Calculated properties

* ordered Mg0.25Hg0.75S0.25Se0.5Te0.25 (Cm): PBEsol0 computed band gap 1.28 eV
* Mg2Hg4Se5S (Cm), +0.75% biaxial strain in the (100) plane: ωB97X computed band gap 5.30 eV
* K2YBiS4 (P2/m), uniaxially strained by +1.5% along [100]: GW (G0W0@r2SCAN) computed band gap 3.29 eV
* Sc2AgSn (Fm-3m): HSEsol computed band gap 0.00 eV
* GaAlN2 (P3m1): LC-ωPBE computed band gap 9.65 eV
* Ca4SeSF4 (C2/m): MS1 computed band gap 3.76 eV
* ScAgOSe (P4/nmm): WC computed band gap 0.99 eV
* LiAu2ZnAl (P3m1): DFT-HSE06 computed band gap 0.00 eV
* ordered Mg0.25Hg0.75Se0.25S0.25Te0.5 (Pm): HLE17 computed band gap 0.34 eV
* ordered AlP0.75As0.25 (I-42m), uniaxially strained by +1.2% along [001]: DFT-r2SCAN computed band gap 1.70 eV
* SrCu2Al9 (P6/mmm): WC computed band gap 0.00 eV
* YCd2 (P6/mmm): DFT-HSE06 computed band gap 0.00 eV